First-principles data

* AgReO3 [No. 201]: r2SCAN (remark: the magnetic order is undecided) largest atomic moment 0.13 μB, magnetisation 0.06 T, size of the spin polarisation at Fermi level 18 %, lead of parallel spins over the best other order 2 meV per magnetic atom
* LaCeTiO5 [No. 11]: r2SCAN (remark: the magnetic order is undecided) largest atomic moment 0.90 μB, magnetisation 0.10 T, lead of parallel spins over the best other order 0.0 meV per magnetic atom
* Zn3Mn4N8 [No. 156]: r2SCAN (remark: the magnetic order is undecided) largest atomic moment 2.63 μB, magnetisation 0.75 T, size of the spin polarisation at Fermi level 92 %, lead of parallel spins over the best other order 0.8 meV per magnetic atom
* Sr3Cu2O6 [No. 139]: r2SCAN largest atomic moment 0.68 μB, magnetisation 0.00 T, size of the spin polarisation at Fermi level 0.00 %, lead of parallel spins over the best other order -39 meV per magnetic atom
* La4RhTe3 [P2/c]: r2SCAN+rVV10 (remark: the magnetic order is undecided) largest atomic moment 0.08 μB, magnetisation 0.04 T, size of the spin polarisation at Fermi level 39 %, lead of parallel spins over the best other order 4 meV per magnetic atom
* La3Ga3Mo2O12 [No. 1]: r2SCAN largest atomic moment 1.45 μB, magnetisation 0.19 T, lead of parallel spins over the best other order 4 meV per magnetic atom
* Cu2ZrO4 [No. 88]: r2SCAN+U largest atomic moment 0.64 μB, magnetisation 0.00 T, lead of parallel spins over the best other order -2 meV per magnetic atom
* Ca7AgZn8O16 [No. 31]: r2SCANh (remark: the magnetic order is undecided) largest atomic moment 0.38 μB, magnetisation 0.03 T, lead of parallel spins over the best other order 28 meV per magnetic atom
* Li3Pr4ScMo8O32 [C2]: r2SCANh (remark: 4f moments left out; the magnetic order is undecided) largest atomic moment 0.43 μB, magnetisation 0.04 T, lead of parallel spins over the best other order 0.0 meV per magnetic atom
* Co8Al7 [No. 164]: r2SCAN (remark: the magnetic order is undecided) largest atomic moment 2.24 μB, magnetisation 0.25 T, size of the spin polarisation at Fermi level 38 %, lead of parallel spins over the best other order 0.0 meV per magnetic atom
* Ni5Mo2TeO14 [R3]: r2SCAN+U+rVV10 (remark: the magnetic order is undecided) largest atomic moment 1.70 μB, magnetisation 0.09 T, lead of parallel spins over the best other order -16 meV per magnetic atom
* Li3Fe5O8 [No. 11]: r2SCAN+U (remark: the magnetic order is undecided) largest atomic moment 3.99 μB, magnetisation 1.15 T, lead of parallel spins over the best other order -26 meV per magnetic atom
* BiFeO4 [No. 65]: r2SCAN+U largest atomic moment 4.00 μB, magnetisation 0.00 T, lead of parallel spins over the best other order -71 meV per magnetic atom
* Ni8Al2Si [No. 123]: r2SCAN (remark: the magnetic order is undecided) largest atomic moment 0.34 μB, magnetisation 0.00 T, size of the spin polarisation at Fermi level 0.00 %, lead of parallel spins over the best other order -1 meV per magnetic atom
* NaGdIn11Al3F24 [Cmmm]: r2SCAN (remark: the magnetic order is undecided) largest atomic moment 6.83 μB, magnetisation 0.11 T
* AlTi3O8 [No. 115]: r2SCAN+U (remark: the magnetic order is undecided) largest atomic moment 0.43 μB, magnetisation 0.09 T, size of the spin polarisation at Fermi level 96 %, lead of parallel spins over the best other order 0.0 meV per magnetic atom
* Ni2O3 [R-3]: r2SCAN+U largest atomic moment 1.55 μB, magnetisation 0.51 T, lead of parallel spins over the best other order 4 meV per magnetic atom
* Nb7V8SiO32 [No. 1]: r2SCAN+U (remark: the magnetic order is undecided) largest atomic moment 1.46 μB, magnetisation 0.16 T, lead of parallel spins over the best other order -6 meV per magnetic atom
* Mn8PdSi15O40 [No. 2]: r2SCAN+U (remark: the magnetic order is undecided) largest atomic moment 4.20 μB, magnetisation 0.00 T, lead of parallel spins over the best other order -1.9 meV per magnetic atom
* Al4Nb3O14 [P-1]: r2SCAN (remark: the magnetic order is undecided) largest atomic moment 0.70 μB, magnetisation 0.06 T, lead of parallel spins over the best other order 0.0 meV per magnetic atom
* Cu(BF4)F2 [No. 12]: r2SCAN+rVV10 largest atomic moment 1.14 μB, magnetisation 0.00 T, lead of parallel spins over the best other order -153 meV per magnetic atom
* BaSc2OTe2 [No. 123]: r2SCAN (remark: the magnetic order is undecided) largest atomic moment 0.23 μB, magnetisation 0.00 T, size of the spin polarisation at Fermi level 0.00 %, lead of parallel spins over the best other order -1 meV per magnetic atom
* MgFeO2 [Pmmn]: r2SCAN+U largest atomic moment 3.45 μB, magnetisation 0.00 T, lead of parallel spins over the best other order -12 meV per magnetic atom
* ZnV3O8 [No. 15]: r2SCAN+U largest atomic moment 0.70 μB, magnetisation 0.08 T, lead of parallel spins over the best other order 1 meV per magnetic atom